monolayer AlSe isostructural with GaSe, on a monolayer of polar Ga2Se3 isostructural with α-In2Se3, 1×1/1×1 commensurate cells, polar layer strained to fit, polarization directed away from AlSe (GaSe type), which sits on the polar layer's sixfold face
functional: r2SCAN+rVV10
remark: not checked against measurements
interlayer binding energy: 15.53 meV/Å²
interlayer spacing between the facing atomic planes: 3.290 Å
electrostatic potential step (vacuum above minus below): -1.211 V
electron transfer from the polar layer to GaSe-type AlSe: -2.21 ×10¹² cm⁻²

stack of 5 WSe2 monolayers arranged as AbA BcB AbA CaC AbA, stacking sequence read from the bottom up, capital letters denote anions
functional: rev-vdW-DF2
remark: not checked against measurements; sensitive to the choice of valence shells
interlayer binding energy (per interface): 22.47 meV/Å²

5-layer WS2 in the AbA/BcB/CbC/BaB/AcA stacking order, stacking sequence read from the bottom up, capital letters denote anions
functional: rev-vdW-DF2
remark: not checked against measurements; this method probably binds layers somewhat too strongly
interlayer binding energy (per interface): 22.63 meV/Å²

a bilayer of PtSSe (Se-Pt-S from the bottom) on SnS2 sliding from AbC AcB to AbC BaC stacking, sites lettered from the bottom, anions in capitals, strained to a common lattice
functional: DFT-LDA
remark: not checked against measurements; the LDA lacks long-range dispersion
interlayer binding energy (in AbC AcB stacking): 11.97 meV/Å²

monolayer PtSe2 on a polar monolayer of α-In2Se3-type Al2Se3, 1×1 on 1×1 cells, the polar layer strained to fit, the polar layer's dipole towards PtSe2, which lies on its fourfold side
functional: rev-vdW-DF2
remark: not checked against measurements; sensitive to the choice of valence shells
interlayer binding energy: 17.91 meV/Å²
interlayer spacing between the facing atomic planes: 3.140 Å